crystal & space group & system & method & strain energy per atom [meV/atom] & uniaxial normal stress (compression negative) [GPa] \\
\hline
Nb1 O6 Pb2 Sc1 & Pmm2, no. 25 & +1.6% uniaxial strain along [010] & PBEsol & 1.764 & 2.748 \\
Ge2 Nb1 O8 Sc1 & I-4, no. 82 & +2% uniaxial strain along [001], other dimensions held & MACE-MPA-0 (machine-learned potential) & 2.897 & 4.310 \\